Calculated properties

Q: What does r2SCAN+rVV10 with HSE06 band edges give for the Au(100)/monolayer MoSSe (S side down) contact (remark: this method failed a lab check: a barrier's change between two contacts, against spectra)?
A: The electron barrier is 0.516 eV and the hole barrier is 1.43 eV.

Task: estimate the r2SCAN result for the interface between YZn and amorphous HfO2 (remark: a learned potential made the glass).
Answer: work function of the parted electrode 2.97 eV and unrelaxed work of separation 3.13 J/m²

Task: estimate the r2SCAN+rVV10 with HSE06 band edges result for a film of P42/ncm AuBr(001) on Pnma MoO3(100).
Answer: valence offset (film less substrate) 2.59 eV and conduction offset (film less substrate) 1.89 eV

Task: estimate the r2SCAN+rVV10 result for a film of I4/m Ti5Te4(110) on P63/mmc Ru(10-10).
Answer: work of separation 2.62 J/m², shortest distance across 2.33 Å and contact potential -1.04 eV

Task: estimate the r2SCAN+rVV10 result for a film of Cmc21 ZrGeTe4(010) on P-3m1 MgAl2C2(10-11).
Answer: work of separation 0.283 J/m², shortest distance across 2.91 Å and interface dipole 0.613 eV

Q: What does r2SCAN give for the (1 0 1) surface of theta-copper dialuminide (I4/mcm, No. 140)?
A: The work function is 4.6 eV.

Q: What does HSE06+SOC give for the GaAs/Al0.6875Ga0.3125As0.75P0.25 heterojunction, strained to GaAs0.125P0.875 (110)?
A: The electron barrier from the first layer into the second is -0.231 eV, the hole barrier from the first layer into the second is 0.563 eV, the calculated first layer's gap is 1.23 eV and the calculated second layer's gap is 1.56 eV.

Task: estimate the r2SCAN+rVV10 result for a film of Pm-3m HfIr3(110) on R-3c AlF3(10-14) (remark: this method failed a lab check: work of separation).
Answer: work of separation 0.889 J/m²

Task: estimate the r2SCAN+rVV10 result for a film of R-3m Bi(01-12) on Cmcm CaSO4(001).
Answer: shortest distance across 3.05 Å and interface dipole 0.0277 eV

Task: estimate the r2SCAN+rVV10 result for a film of Fm-3m TaN(100) on P63/mmc Pm(0001).
Answer: work of separation 2.66 J/m², shortest distance across 2.43 Å and contact potential -0.276 eV

Q: What does r2SCAN+rVV10 with HSE06 band edges give for a film of F-43m AlSb(110) on Pnma CaTiO3(100)?
A: The valence offset (film less substrate) is 2.98 eV and the conduction offset (film less substrate) is 0.605 eV.

Task: estimate the r2SCAN+rVV10 result for Fm-3m CoSi2(111) on Pm-3m Na3OCl(100) (remark: this method failed a lab check: work of separation).
Answer: work of separation 1.61 J/m²

Q: What does r2SCAN+rVV10 with HSE06 band edges give for 1L-MoSeTe/1L-PtS2 (remark: this method failed a lab check: barrier for holes)?
A: The hole barrier from the lower sheet into the upper is -1.78 eV.

Task: estimate the r2SCAN+rVV10 result for a film of R3m KBrO3(11-20) on Cmcm Ta3N5(001).
Answer: work of separation 1.07 J/m², shortest distance across 1.81 Å and interface dipole -0.122 eV

Task: estimate the r2SCAN with HSE06 band edges result for a film of Cr3Si on Si(001).
Answer: electron barrier 0.552 eV and hole barrier 0.567 eV

Task: estimate the r2SCAN+rVV10 result for a film of Fd-3m TiW(111) [bcc (111)] on P63/m Si3N4(10-10), fit 2 (remark: this method failed a lab check: work of separation).
Answer: work of separation 3.65 J/m²

Task: estimate the r2SCAN+rVV10 with HSE06 band edges result for a Cu(001) coating on Ca-terminated CaTiO3(010) (orthorhombic perovskite structure).
Answer: electron barrier 0.720 eV

Q: What does r2SCAN+rVV10 with HSE06 band edges give for a film of Fm-3m HgF2(100) on Fd-3m Si(100), fit 3?
A: The valence offset (film less substrate) is -2.42 eV and the conduction offset (film less substrate) is -1.05 eV.

Task: estimate the r2SCAN+rVV10 result for a film of I4/mmm In(001) on I-43d Bi4Si3O12(100).
Answer: shortest distance across 2.13 Å and interface dipole -0.437 eV

Task: estimate the r2SCAN+rVV10 with HSE06 band edges result for a film of Fd-3m ZnGa2O4(110) on Ia-3 La2O3(110).
Answer: valence offset (film less substrate) -0.853 eV and conduction offset (film less substrate) -1.34 eV

Task: estimate the r2SCAN+rVV10 result for a film of P-6m2 NbN(10-11) on F-43m ZnS(110).
Answer: shortest distance across 2.38 Å and interface dipole -0.893 eV

Task: estimate the r2SCAN+rVV10 with HSE06 band edges result for P4/nmm ZrSiSe(001) on I-43d Bi4Ge3O12(100), fit 2 (remark: this method failed a lab check: a barrier's change between two metals on one substrate).
Answer: electron barrier 1.94 eV and hole barrier 2.64 eV

Task: estimate the r2SCAN+rVV10 result for Im-3m Na(110) on Fm-3m ZrB12(100), fit 4.
Answer: work of separation 1.46 J/m², shortest distance across 2.44 Å and contact potential -1.94 eV

Q: What does r2SCAN+rVV10 with HSE06 band edges give for I41/a BaAu2O4(110) on Pm-3m CsCl(110)?
A: The valence offset (film less substrate) is 1.31 eV and the conduction offset (film less substrate) is -2.28 eV.